First-principles data

rev-vdW-DF2//r2SCAN+rVV10 gives the reaction O-Si(nPr)Cl2* + H2O + H2O → O-Si(nPr)Cl(OH)* + HCl + H2O (co-reactant's ligand exchange; following O-H* + Si(nPr)Cl3 → O-Si(nPr)Cl2* + HCl; the grafted Si is bonded to one O of the surface) on α-cristobalite SiO₂(101) with 4.9 single Si-OH groups per nm² (1.63 nm² cell) (remark: r2SCAN+rVV10 missed its lab check on barriers; a higher saddle may lie on the way; a lower path may exist) a forward reaction barrier from the adsorbed state of 0.94 eV, an apparent barrier referenced to separated reactants of -0.19 eV, an energy barrier of the reverse surface reaction, from adsorbed products of 0.80 eV and an overall energy barrier including desorption (largest rise from any state to a later one) of 0.94 eV.
rev-vdW-DF2//r2SCAN+rVV10 predicts that the reaction SiH3CH3(g) → SiH2CH3* + H* (dissociative adsorption) at two neighbouring rebonded atoms at a step's foot (bare Si and bare Si) on otherwise H-covered Si(001)-2×1 with rebonded SB steps (4.73 nm² cell) (remark: r2SCAN+rVV10 missed its lab check on barriers; the saddle may be that of another motion) has a forward reaction barrier from the adsorbed state of 0.09 eV, an apparent barrier referenced to separated reactants of -0.44 eV, a reverse barrier of 2.08 eV and an overall activation energy, largest rise from any state to a later one of 0.09 eV.